Computed values

We ran LDA on neutral Pdᵢ in magnesium palladium arsenide (MgPd₄As₂) (No. 1) (28-atom cell, from the pure elements) (remark: doubtful: it includes the strain energy of another functional's geometry) and found that its energy of formation is -0.28 eV. We ran rVV10+SOC on Co3Ga (Pm-3m) and found that its N(E) within ~0.4 eV of EF is 1.506 states/eV per atom, its largest on-site spin moment is 1.329 μ_B and its largest magnitude of the atomic orbital moment μL is 0.098 μ_B. We ran BLYP on Zr_Y (site 1 of 2) in As5 P1 Y6 (No. 12) (1 in 18) (remark: doubtful) and found that its N(E) within ~0.4 eV of EF is 0.146 states/eV per atom. When the (100) surface of magnesium cadmium zinc telluride (Mg₂CdZn₂Te₅) (No. 119) (4.4 Å film) is calculated with AM05, the E_vac − E_CBM is 2.93 eV. We ran PET-OMat-S (machine-learned potential) on Ge3 Ni1 Pd3 Si1 (No. 6) and found that its cell volume per atom is 15.5 Å³/atom. When a neutral Nb-on-Sc antisite in ScNb2Si2 (P4/mbm) (30-atom cell) is calculated with r2SCAN+D3(BJ)+SOC (remark: doubtful), the N(E) within ~0.4 eV of EF is 0.390 states/eV per atom. We ran HISS on the (100) surface of TiCoAl (I4mm) (8.5 Å film) and found that its WF is 3.71 eV. We ran HSE06 on the (110) surface of ZrMoO4 (I41/amd) (5.3 Å film) and found that its surface energy γ is 1.74 J m-2.